Computed values

At the PBE0-D3(BJ)/SMD//B3LYP-D4 level, the Si(OH)3-OSiH3 + HF2⁻ + NH4⁺ reaction (aqueous, Si-O cleavage, SiO2 cluster model) (3 further explicit waters, etchant at 1 mol/L, its parts already together, associative path) (remark: this method missed its lab check; in ωB97M-V/SMD it lies below a neighboring minimum, so is no barrier from that side) shows a Gibbs energy of the second transition state relative to the separated reactants (H transfer, 25 °C) of 35.3 kJ/mol.
According to LC-ωPBE-D3(BJ)/SMD//B3LYP-D4, the aqueous cleavage of the Si-O bond of SiF3-OSi(OH)3 (a cluster model of SiO2) by HCl (3 further explicit waters, etchant at 1 mol/L, its parts already together, associative path) (remark: this method missed its lab check; in ωB97M-V/SMD it lies below a neighboring minimum, so is no barrier from that side) has a Gibbs energy of the second transition state relative to the separated reactants (H transfer, 25 °C) of 45.7 kJ/mol.
At the ωB97M-V/C-PCM//B3LYP-D4 level, the aqueous cleavage of the Si-N bond of Si(NHSiH3)2(OH)-NHSiH3 (a cluster model of silicon nitride) by water (helped by HF) (3 further explicit waters, etchant at 1 mol/L, associative path) (remark: this method missed its lab check; in ωB97M-V/SMD it lies below a neighboring minimum, so is no barrier from that side) shows a Gibbs energy of the second transition state relative to the separated reactants (Si-N breaks and H transfer, 25 °C) of 42.0 kJ/mol.
At the ωB97M-V/SMD//B3LYP-D4 level, the aqueous cleavage of the Si-O bond of Si(OH)2-O in the ring Si(OH)2O(Si(OH)2O)3 (a cluster model of SiO2) by HF (3 further explicit waters, etchant at 1 mol/L, associative path) (remark: this method missed its lab check; in ωB97M-V/SMD it lies below a neighboring minimum, so is no barrier from that side) shows a Gibbs energy of the second transition state relative to the separated reactants (H transfer, 25 °C) of 27.7 kJ/mol and a Gibbs energy of the third transition state relative to the separated reactants (H transfer, 25 °C) of 32.8 kJ/mol.
At the ωB97M-V/C-PCM//B3LYP-D4 level, the aqueous cleavage of the Ti-N bond of Ti(NH2)3-NHTi(NH2)3 (a cluster model of a nitrogen-rich nitride of Ti) by F⁻ (3 further explicit waters, etchant at 1 mol/L, a path on which the metal first binds the new group) (remark: this method missed its lab check; no saddle was found, so a constrained structure stands in for it; includes the metal's uptake of water; the metal may hold too few waters; forms with a further bridge, which can be much lower, were left out) shows a Gibbs energy of the second transition state relative to the separated reactants (Ti-N breaks, 25 °C) of -230.8 kJ/mol.
According to ωB97M-V/SMD//B3LYP-D4, the Si-Si cleavage reaction between F⁻(aq) and the SiH2(SiH3)-SiH3 cluster model of silicon (3 further explicit waters, etchant at 1 mol/L, associative path) (remark: this method missed its lab check; no saddle was found, so a constrained structure stands in for it) has a Gibbs energy of the second transition state relative to the separated reactants (Si-Si breaks, 25 °C) of 98.0 kJ/mol.
According to ωB97M-V/C-PCM//B3LYP-D4, the H3PO4-aided reaction of SiH(OH)2-NHSiH3 (SiN cluster model) with liquid water to break the Si-N bond (3 further explicit waters, etchant at 1 mol/L, associative path) (remark: this method missed its lab check; in ωB97M-V/SMD it lies below a neighboring minimum, so is no barrier from that side) has a Gibbs energy of the second transition state relative to the separated reactants (H transfer, 25 °C) of 14.7 kJ/mol.
According to ωB97M-V/C-PCM//B3LYP-D4, the aqueous cleavage of the Si-Ge bond of SiH(OH)2-GeH3 (a cluster model of SiGe) by OH⁻ (3 further explicit waters, etchant at 1 mol/L, associative path) (remark: this method missed its lab check; in ωB97M-V/SMD it lies below a neighboring minimum, so is no barrier from that side) has a Gibbs energy of the second transition state relative to the separated reactants (Si-Ge breaks, 25 °C) of -8.5 kJ/mol.
At the r2SCAN-D4/SMD//B3LYP-D4 level, the aqueous Si(CH2SiH3)2(OH)-CH2SiH3 + HF reaction (Si-C cleavage, SiC or SiCO cluster model) (3 further explicit waters, etchant at 1 mol/L, dissociative path) (remark: this method missed its lab check; no saddle was found, so a constrained structure stands in for it; in ωB97M-V/SMD it lies below a neighboring minimum, so is no barrier from that side) shows a Gibbs energy of the second transition state relative to the separated reactants (Si-C breaks and H transfer, 25 °C) of 124.8 kJ/mol.
According to ωB97M-V/C-PCM//B3LYP-D4, aqueous Si–Si hydrolysis of the silicon model cluster SiH(SiH3)2–SiH3 (3 further explicit waters, in pure water, direct path with no adduct) (remark: this method missed its lab check; in ωB97M-V/SMD it lies below a neighboring minimum, so is no barrier from that side) has a Gibbs energy of the second transition state relative to the separated reactants (2 H transfers, 25 °C) of 140.3 kJ/mol.
At the ωB97M-V/SMD//B3LYP-D4 level, the aqueous cleavage of the Si-N bond of Si(NH2)3-NH2 (a cluster model of silicon nitride) by OH⁻ with N(CH3)4⁺ (3 further explicit waters, etchant at 1 mol/L, its parts already together, associative path) (remark: this method missed its lab check; in ωB97M-V/SMD it lies below a neighboring minimum, so is no barrier from that side) shows a Gibbs energy of the second transition state relative to the separated reactants (H transfer, 25 °C) of 40.9 kJ/mol.
According to ωB97M-V/SMD//B3LYP-D4, the aqueous oxidation of the Ge-H bond of GeH(GeH3)F-H (a cluster model of germanium) by peracetic acid (3 further explicit waters, etchant at 1 mol/L, multistep oxidation) (remark: this method missed its lab check; probably too high, as this functional overestimates saddles with a long O-O bond) has a Gibbs energy of the second transition state relative to the separated reactants (Ge-O forms, H-O forms, Ge-H breaks and O-O breaks, 25 °C) of 133.4 kJ/mol.
According to PBE0-D3(BJ)/SMD//B3LYP-D4, Si-N acid hydrolysis of Si(OSiH3)2(NH2)-NHSiH3 (SiON cluster model) by H3O⁺(aq) (3 further explicit waters, etchant at 1 mol/L, associative path) (remark: this method missed its lab check; in ωB97M-V/SMD it lies below a neighboring minimum, so is no barrier from that side) has a Gibbs energy of the second transition state relative to the separated reactants (H transfer, 25 °C) of 7.1 kJ/mol.
According to ωB97M-V/C-PCM//B3LYP-D4, aqueous V-O scission with H2O2 as the etching species (no O-O cleavage, VO(OH)2-OVO(OH)2 cluster for V2O5) (3 further explicit waters, etchant at 1 mol/L, a path on which the metal first binds the new group) (remark: this method missed its lab check; in ωB97M-V/SMD it lies below a neighboring minimum, so is no barrier from that side; includes the metal's uptake of water; the metal may hold too few waters; forms with a further bridge, which can be much lower, were left out) has a Gibbs energy of the second transition state relative to the separated reactants (H transfer, 25 °C) of 47.3 kJ/mol.
At the LC-ωPBE-D3(BJ)/SMD//B3LYP-D4 level, the aqueous cleavage of the Si-Si bond of Si(OH)-Si at a corner of a ten-atom cage cut from silicon and capped with H, as on a (111) face (a cluster model of silicon) by water (3 further explicit waters, in pure water, associative path) (remark: this method missed its lab check; in ωB97M-V/SMD it lies below a neighboring minimum, so is no barrier from that side; the vibrations don't confirm a saddle) shows a Gibbs energy of the second transition state relative to the separated reactants (Si-Si breaks, 25 °C) of 119.5 kJ/mol.
At the ωB97M-V/SMD//B3LYP-D4 level, the aqueous cleavage of the Ge-O bond of Ge(OH)3-OGeH3 (a cluster model of GeO2) by HF (3 further explicit waters, etchant at 1 mol/L, associative path) (remark: this method missed its lab check; in ωB97M-V/SMD it lies below a neighboring minimum, so is no barrier from that side) shows a Gibbs energy of the second transition state relative to the separated reactants (H transfer, 25 °C) of 15.2 kJ/mol.